In6GaP2As5 (R3m, #160) was studied in DFT (r2SCAN), where its atomic volume equals 26.9 A^3/atom. Within DFT (r2SCAN), Nb2MgO5 (Cmcm, #63) is found to have an atomic volume of 14.1 A^3/atom. AgPtSr6 (Amm2, #38) was studied in PET-OMat-S (machine-learned potential), where its atomic volume equals 40.7 A^3/atom. Within optB86b-vdW, ZrNbWN3 (P-3m1) is found to have an atomic volume of 10.9 A^3/atom.